Calculated properties

cubic Y2O3 [Ia-3], Si on Y's site next to a vacancy of Y, charge -1, spin 1/2, on the Y site with 6 O at a mean 2.28 Å and the Y site with 6 O at a mean 2.28 Å, about C1 symmetry, nucleus: Y with 6 O at 2.20 to 2.55 Å, 2.21 Å from the atom with the most spin; DD-PBE0 on HSE06 geometries (remark: this charge is never the stable one; the isotropic part lacks core polarization); isotropic ⁸⁹Y hyperfine coupling a: 8.41 MHz; axial ⁸⁹Y hyperfine coupling b (A∥ = a + 2b): -0.32 MHz